Calculations on In2MnNiO6 (P2_1/c) with r2SCAN yield a mean atomic volume of 10.3 Å³/atom.